Crystal; Space group; Case; Theory; Remark; Result
Sn3Sc2Se3Te3; C2/m; -; MACE-MPA-0 (machine-learned potential); -; volume 28.7 Å³ per atom
Mo3WS2Se6; P3m1, trigonal; -; DFT (r2SCAN); doubtful: it includes the strain energy of another functional's geometry; formation enthalpy -0.76 eV atom⁻¹
Cu12Ga3Ge; Fmm2; +1% biaxial strain in the (100) plane, other dimensions held; MACE-MPA-0 (machine-learned potential); -; "ΔE vs. the undeformed cell 2.172 meV per atom; direction-averaged in-plane stress σ_ip (positive for tension) 2.659 GPa"
AgGaSO; P1; P1 order with 55% unlike pairs; DFT (PBEsol); doubtful: a label or description may not fit the structure that was computed; volume 16.7 Å³ per atom
cubic GaMn3; Fm-3m, cubic; ε_biax = +3% in the (111) plane; MACE-MPA-0 (machine-learned potential); -; volume 13.1 Å³ per atom
SiSn; I-4; -; DFT (PBEsol); -; calculated electronic band gap 0.45 eV
GeSc2S4; Cccm; -; DFT (r2SCAN); -; volume 20.7 Å³ per atom
Rh2CaSrO6; C2/m, monoclinic; -; DFT (PBEsol); doubtful; volume 11.4 Å³ per atom
CoRh3; Pm-3m, cubic; uniaxial [110] strain of +1.5%; DFT-LDA; -; magnetization M 0.00 μB per atom
Mg3BN3; P4/mmm, tetragonal; ε_biax = +0.75% in the (100) plane; DFT-LDA; -; "ΔE vs. the undeformed cell 1.143 meV per atom; direction-averaged in-plane stress σ_ip (positive for tension) 2.450 GPa"
GaAl2Fe9; P-3m1, trigonal; -; hybrid DFT (HSE06); -; "near-Fermi-level density of states (DOS, window half-width ≈ 0.4 eV) 0.456 states/eV per atom; spin polarization P close to the Fermi level -42.86 %; largest local spin magnetic moment μ_spin 3.034 μ_B"
hexagonal La2O2S; -; ε_biax = +4.5% in the (0001) plane; DFT-LDA; without LO-TO splitting; highest-frequency Γ mode without LO–TO splitting 438 cm-1